| Crystal | Space group | Functional | Result | expt. |
|---|---|---|---|---|
| ZrIn2Br6 | #87 | r2SCAN+rVV10 with independent particles and HSE06's gap | electronic permittivity by independent particles 5.03; Abbe number 10.3; spread of the onset of absorption between polarisations 0.03 eV; limiting solar efficiency of a film 500 nm thick 2.2 %; absorption coefficient at 589 nm 0.00 per μm | - |
| silicon carbide | #194 | r2SCAN+rVV10 with independent particles and HSE06's gap | electronic permittivity by independent particles 7.22; spread of the onset of absorption between polarisations 0.63 eV; limiting solar efficiency of a film 500 nm thick 24.0 %; absorption coefficient at 589 nm 10.15 per μm | SiC (3C, F-43m): electronic permittivity 6.52 (300 K) |